crystal; symmetry; case; theory; remark; result
FeCoB2; Amm2; -; PET-OMat-S (machine-learned potential); without LO-TO splitting; highest phonon wavenumber at q = 0 (without LO–TO splitting) 697 cm⁻¹
Sb2OS2; -; sheet, +2.4% uniaxial strain in its plane, at right angles to a shortest lattice vector; PBEsol; -; calculated bandgap 1.9 eV